First-principles data

- Fe<sub>2</sub>Ni<sub>5</sub>Pd<sub>5</sub> [Pmmm, #47], 1/1 superlattice: r²SCAN average bond length from Pd to its 12 closest atoms 2.635 angstrom